Q: What does PBEsol ΔSCF on r2SCAN+rVV10 geometries give for a C atom (in C2H3O2; bonded to 3 H and C) of reacted acetic acid (split into C2H3O2 (on C and Si) and H (on C)) on clean 4H-SiC(11-20) surface (at a coverage of 0.93/nm²) (remark: other products may be lower)?
A: The BE(C 1s) relative to E_vac of the surface prior to adsorption (single-line experimental calibration) is 289.79 eV and the C 1s BE shift from the substrate signal is 1.68 eV.

Task: estimate the DFT (PBEsol) result for migration of the N_O–V_O pair in zircon (ZrSiO4) (path: the lowest for long-range travel, charge -1) (remark: not checked against measurements).
Answer: diffusion barrier 3.61 eV

Task: estimate the DD-PBE0 on HSE06 geometries result for Co on La's site in hexagonal La2O3 in P-3m1 (charge -2, spin 1, about C1 symmetry, nucleus: La with 7 O at 2.36 to 2.80 Å, 4.02 Å from the atom with the most spin, mean of 2 alike).
Answer: spin-up minus spin-down electron count in the atom's Voronoi cell 0.002 electrons

Task: estimate the DFT (PBEsol) result for the step along [1-12] on the (110) surface of Ir in Fm-3m (unreconstructed, one layer high, from the vicinal (13 11 -1) surface with terraces 13.3 Å wide, for the Ir atom with 6 neighbours within 3.25 Å).
Answer: z − z_bulk (z along the outward normal of the vicinal surface) -0.20 Å, average relative bond-length change Δd/d_bulk -3.9 % and centroid of the occupied d-projected DOS with respect to EF -2.84 eV